DFT (r2SCAN) run on trigonal KLaPbF6 (potassium lanthanum lead fluoride) [P3, trigonal] (remark: without LO-TO splitting) finished: ω_max(Γ) = 399 cm^-1